Calculated properties

compound  symmetry  system  method  remark  result
Ru(0001)/w-AlN(0001)/Ru(0001) junction in short circuit  -  8 cation planes thick, hcp Ru strained to fit the film, abrupt single-domain model, with 1/3 H added for each outermost cation at its top interface, polarized away from the top interface  r2SCAN+rVV10  not checked against measurements; sensitive to the k-mesh  through-thickness electric field in the film (positive along P, negative against it) 0.6 MV/cm
3C-SiC  F-43m  B on C's site next to B on C's site, 3C polytype, charge -1, spin 1/2, about C2v symmetry, nucleus: Si with 4 C at 1.88 to 1.89 Å, 4.79 Å from the atom with the most spin, mean of 2 alike  DD-PBE0 on HSE06 geometries  -  Voronoi atomic spin population ρ 0.007 electrons
bare hexagonal La2O3(0001)  -  C atom (bonded to O and Mo; one of 4 alike) of intact adsorbed Mo(CO)6, coverage 0.83 per nm²  r2SCAN+rVV10  a bond of the surface opens  d(C–O) 1.15 Å; d(C–Mo) 2.03 Å; perpendicular height above the outermost heavy atom of the adsorbate-free substrate 2.7 Å
bare Al(111)  -  ordered monolayer of the carboxylic acid C9H18O2 (R-COOH → RCOO* + ½ H2, R = octyl), 4.84 molecules per nm², 1 per cell  BEEF-vdW on rev-vdW-DF2 geometries  not checked against measurements  work function Φ of the uncoated substrate 4.32 eV
wurtzite GaN  P6₃mc  Nᵢ-Sc_Ga pair, total spin moment of 2 μB in the +1 charge state and 1 μB in the 0 charge state  HSE06 + one-dimensional multiphonon theory  from an extrapolated curve; other routes probably dominate; depends on where the coupling is taken; such values missed their lab check badly, and real capture can be far faster  σ_n (direct multiphonon, 300 K, q = +1) 2.6e-15 cm²; σ_n (direct multiphonon, 150 K, q = +1) 2.5e-15 cm²; σ_n (direct multiphonon, 450 K, q = +1) 2.5e-15 cm²; direct multiphonon electron capture coefficient at 300 K for the defect in charge state +1 6.7e-08 cm³/s; thermal activation energy of σ_n near 300 K, electron capture at q = +1 0.00 eV
Pt(111) surface, no adsorbates or surface termination groups  -  reaction Ni(CO)4 → Ni(CO)3* + CO* (dissociative adsorption), 1.07 nm² surface cell  r2SCAN+rVV10  this method missed its lab check on barriers; its electronic state is in doubt  forward reaction barrier from the adsorbed state 0.03 eV; E_TS − E(separated reactants) -3.36 eV; reverse activation barrier E_a(rev) 0.31 eV
clean (1̄11)-oriented monoclinic HfO₂ surface  -  I atom (bonded to 2 Hf of the surface) of reacted SiI4 (split into I3Si (on Hf and O) and I (on Hf)), adsorbate coverage of 0.76 per nm²  r2SCAN ΔSCF on r2SCAN+rVV10 geometries  not checked against measurements; other products may be lower  I 3d5/2 XPS chemical shift referenced to the I atom bonded to Si in the free SiI₄ molecule -2.56 eV; initial-state component of the I 3d5/2 binding energy shift with respect to I bound to Si in gaseous SiI₄ -1.46 eV; final-state component ΔE_final of the I 3d5/2 shift from I bonded to Si in SiI₄ gas -1.10 eV
reaction Rh(cyclo[CH2CH2CHCHCH2CHCHCH])(EtCp)* → Rh(EtCp)* + cyclo[CH2CH2CHCHCH2CHCHCH]* on Rh(100)  -  -  optB88-vdW//rev-vdW-DF2  this method puts whole depositions too far uphill; a bond is so stretched that an adsorbate may be little more than its pieces  ΔE_r (each adsorbed species calculated separately) -0.64 eV
α-cristobalite SiO₂(101) with a single-silanol density of 4.9 nm⁻²  -  reaction O-Zr(C5H5)(NMe2)2* + H2 → O-ZrH(C5H5)(NMe2)* + HNMe2 (co-reactant's ligand exchange; following O-H* + ZrCp(NMe2)3 → O-Zr(C5H5)(NMe2)2* + HNMe2; the grafted Zr is bonded to one O of the surface), 1.63 nm² supercell  r2SCAN+rVV10  not checked against measurements  reactant E_ad (negative for exothermic adsorption) -0.10 eV; ΔE from infinitely separated reactants to infinitely separated products for the best of the sites tested 1.01 eV
F_O in amorphous In-Ga-Zn-O (In:Ga:Zn = 10:1:1)  -  fourfold O site in the pristine host, with Ga at 1.86 Å and In at 2.18, 2.24 and 2.28 Å  r2SCAN  a learned potential made the glass; not checked against measurements; one site in one model; includes a lasting rearrangement of the glass  Fermi level, counted upwards from the conduction band minimum, at which the ion takes two electrons and parts into a neutral O vacancy and a distant ion (charge +1) 0.94 eV
surface step Al(CH₃)₂Cl₂* + RuCl(CO)₃* → Ru(CH₃)Cl(CO)₃* + Al(CH₃)Cl₂* on the Al/Ru-terminated (110) face of RuAl  -  -  harmonic transition-state theory on RPBE//rev-vdW-DF2  the barrier may be far too high, as the path may not begin at the reactant's lowest pose; the path may not begin at the reactant's pose  log10 of the reverse rate constant in s⁻¹ at 300 °C, per site at unit coverages -7.7
single Ir adatom at a close-packed step on vicinal Nb(110)  -  -  transition-state theory on r2SCAN+rVV10 with PBEsol's prefactor  this method missed its lab check on barriers; the adatom is metastable, as it's lower once it enters or rearranges the surface; the program warned about an electronic state; the slab's magnetism may be an artefact  hop-over (roll-over) step-descent rate per path at 25 °C 2.6e-15 s⁻¹; hop-over (roll-over) step-descent rate per path at 100 °C 5.9e-10 s⁻¹; hop-over (roll-over) step-descent rate per path at 250 °C 0.00074 s⁻¹; hop-over (roll-over) step-descent rate per path at 400 °C 1.8 s⁻¹